When TiCuZn (space group P4mm) is calculated with r2SCAN, the heat of formation is -0.10 eV per atom.
We ran r2SCAN on wurtzite BeO (under uniaxial strain of +2.4% in the [1-100] direction) and found that its average strain perpendicular to the loading direction is -0.428 %.